Simulation summary

* SnGe2C [P-6m2], neutral C interstitial, 32-atom cell: DFT-LDA (remark: doubtful: the moment doesn't fit the electron count, so bands are partly filled on this k-mesh) net magnetic moment of the simulation cell (spin only) 0.587 Bohr magnetons, maximum local spin moment 0.247 Bohr magnetons
* Nb2Co2GaBi [I-42d], neutral Nb-on-Ga antisite, 24-atom cell: r2SCAN+rVV10 net magnetic moment of the simulation cell (spin only) 2 Bohr magnetons, maximum local spin moment 0.494 Bohr magnetons
* beta-TaLi3O4 [#15], Re replacing Ta (Re(Ta)), substitution level 1/4: r2SCAN meta-GGA net magnetic moment of the simulation cell (spin only) 2 Bohr magnetons
* Cs2InCl5 [P4/mmm], Te substituting for Cl (6-fold site), 1 in 20: DFT (PBEsol) net magnetic moment of the simulation cell (spin only) 1 Bohr magnetons, maximum local spin moment 0.481 Bohr magnetons
* Zn2SiO4 [#122], As replacing Zn (As(Zn)), substitution level 1/8: DFT (PBEsol) net magnetic moment of the simulation cell (spin only) 1 Bohr magnetons, maximum local spin moment 0.253 Bohr magnetons
* benitoite-type BaSi4O9, Sb replacing Si (Sb(Si)) (6-fold site), substitution level 1/8: WC net magnetic moment of the simulation cell (spin only) 0.998 Bohr magnetons, maximum local spin moment 0.294 Bohr magnetons
* AlSc5Y2N8 [#12], C replacing N (C(N)) (next to 4 Sc and 2 Y), substitution level 1/16: r2SCAN meta-GGA net magnetic moment of the simulation cell (spin only) 1 Bohr magnetons
* SnNiCu2O4 [#10], neutral O self-interstitial (O(i)), cell size N_atoms = 32: r2SCAN+rVV10 net magnetic moment of the simulation cell (spin only) 10 Bohr magnetons, maximum local spin moment 1.663 Bohr magnetons
* HMnCl3 [#2], neutral Cl vacancy defect (Vac(Cl)) (site 2 of 3), cell size N_atoms = 30: TASK (remark: not the ground state) net magnetic moment of the simulation cell (spin only) 29 Bohr magnetons, maximum local spin moment 4.630 Bohr magnetons
* phenacite-type Ge3N4, Ni replacing Ge (Ni(Ge)), doped with 16.7% nickel: r2SCAN meta-GGA (remark: doubtful: the moment doesn't fit the electron count, so bands are partly filled on this k-mesh) net magnetic moment of the simulation cell (spin only) 2.75 Bohr magnetons, maximum local spin moment 1.451 Bohr magnetons
* orthorhombic EuF3, Ti replacing Eu (Ti(Eu)), doped with 25% titanium: DFT (PBEsol) net magnetic moment of the simulation cell (spin only) 19 Bohr magnetons, maximum local spin moment 6.266 Bohr magnetons
* LuF3 [#221], neutral Lu vacancy defect (Vac(Lu)), cell size N_atoms = 32: r2SCAN+D3(BJ) net magnetic moment of the simulation cell (spin only) 3 Bohr magnetons, maximum local spin moment 0.476 Bohr magnetons
* SrPbHf2O6 [Amm2], In substituting for Pb, 1 in 4: r2SCAN+rVV10 net magnetic moment of the simulation cell (spin only) 1 Bohr magnetons, maximum local spin moment 0.212 Bohr magnetons
* Y2BaO4 [#227], neutral Y self-interstitial (Y(i)), cell size N_atoms = 28: r2SCAN+D3(BJ) (remark: doubtful) net magnetic moment of the simulation cell (spin only) 0.963 Bohr magnetons
* AlAgS2 [#156], Bi replacing S (Bi(S)) (4-fold site), doped with 12.5% bismuth: r2SCAN meta-GGA (remark: doubtful) net magnetic moment of the simulation cell (spin only) 0.375 Bohr magnetons, maximum local spin moment 0.107 Bohr magnetons
* Sr3SiO5 [P4/ncc], In substituting for Sr (6-fold site), 1 in 12: DFT-LDA net magnetic moment of the simulation cell (spin only) 0.990 Bohr magnetons, maximum local spin moment 0.368 Bohr magnetons